Simulation summary

1. V4S9Br4 (space group P4/nmm): r²SCAN+rVV10 shifted to the HSE06 gap direct absorption at 589 nm 23 per μm
2. monoclinic WCa<sub>3</sub>O<sub>6</sub> (space group P2<sub>1</sub>/c), W monovacancy (V<sub>W</sub>): r²SCAN with HSE06 band edges transition level above valence band (+3/+2) 1.35 eV, transition level below conduction band (+3/+2) 3.33 eV, transition level above valence band (-4/-6) 3.76 eV, transition level below conduction band (-4/-6) 0.92 eV
3. tetragonal YOF (space group P4/nmm), Y-site vanadium: r²SCAN with HSE06 band edges zero phonon line (electron capture at charge +1) 3.73 eV, relaxation energy (electron capture at charge +1) 1.13 eV, mean phonon energy (electron capture at charge +1) 84 meV, emission peak if radiative (electron capture at charge +1) 2.60 eV, emission width at 300 K (electron capture at charge +1) 0.75 eV
4. La2AuAlTe5 (space group Cmc21), 197Au Mössbauer spectrum: r²SCAN+rVV10 quadrupole splitting (Au) 2.41 mm/s, field gradient Vzz (Au) 22.6 ×10²¹ V/m², field gradient's asymmetry (Au) 0.20
5. tetragonal In<sub>2</sub>CuPSe<sub>2</sub> (space group I-4m2), hole transport: HSE06 + spin-orbit coupling Seebeck coefficient at 600 K (doping 1e+18 per cm³) 618 μV/K, Seebeck coefficient at 600 K (doping 1e+19 per cm³) 422 μV/K, Seebeck coefficient at 600 K (doping 1e+20 per cm³) 237 μV/K, Seebeck coefficient at 600 K (doping 1e+21 per cm³) 99 μV/K
6. monoclinic NiN<sub>2</sub>Se<sub>2</sub> (space group C2/m), hole transport: HSE06 + spin-orbit coupling Seebeck coefficient at 600 K (doping 1e+18 per cm³) -9 μV/K
7. tetragonal Cu<sub>2</sub>Rh<sub>5</sub>Cr (space group I4/mmm): r²SCAN + spin-orbit coupling orbital moments (spins along c, Cr) 0.011 μB, orbital moments (spins along a, Cr) 0.018 μB
8. orthorhombic Sn<sub>2</sub>Mg<sub>3</sub>O<sub>7</sub> (space group Cmc2<sub>1</sub>), hole transport: HSE06 + spin-orbit coupling (remark: The holes are so heavy that they may hop rather than move in bands, which the calculation assumes) highest power factor over relaxation time (300 K) 19 ×10¹⁰ W/(m K² s), highest power factor over relaxation time (900 K) 20 ×10¹⁰ W/(m K² s)
9. monoclinic PtLa<sub>2</sub>Ge<sub>2</sub> (space group C2/m): r²SCAN field gradient Vzz (Pt) 41.4 ×10²¹ V/m², field gradient's asymmetry (Pt) 0.14
10. trigonal Ir<sub>2</sub>PbO<sub>6</sub> (space group P-31m), 193Ir Mössbauer effect: r²SCAN quadrupole splitting (Ir) 0.78 mm/s, field gradient Vzz (Ir) 5.06 ×10²¹ V/m², field gradient's asymmetry (Ir) 0.00
11. orthorhombic ZrCa<sub>2</sub>O<sub>4</sub> (space group Pbam), Zr-site Co (Co<sub>Zr</sub>): r²SCAN with HSE06 band edges (remark: further charges may be stable) transition level below conduction band (-2/-3) 0.09 eV
12. orthorhombic Os<sub>3</sub>MgB<sub>4</sub> (space group Cmcm), free carriers (electrons): HSE06 + spin-orbit coupling Seebeck coefficient at 600 K (doping 1e+18 per cm³) -2 μV/K, Seebeck coefficient at 600 K (doping 1e+19 per cm³) -2 μV/K, Seebeck coefficient at 600 K (doping 1e+20 per cm³) -1 μV/K, Seebeck coefficient at 600 K (doping 1e+21 per cm³) 4 μV/K
13. PtO (space group P42/mmc), holes: HSE06 + spin-orbit coupling highest power factor over relaxation time (with a coefficient of at least 100 microvolt per K, 300 K) 3.4 ×10¹⁰ W/(m K² s)
14. SrCoN3 (space group C2/m), at 300 K: r²SCAN four phonon percent of heat carrying phonons scattering 23, tunnelling percent of conductivity 8
15. tetragonal ZnAuBaGe<sub>2</sub> (space group I-4m2), 197Au Mössbauer effect: r²SCAN quadrupole splitting (Au) -0.80 mm/s, field gradient Vzz (Au) -7.52 ×10²¹ V/m², field gradient's asymmetry (Au) 0.00
16. orthorhombic InAu<sub>6</sub>Pt (space group Amm2): r²SCAN field gradient Vzz (Pt) 5.02 ×10²¹ V/m², field gradient's asymmetry (Pt) 0.49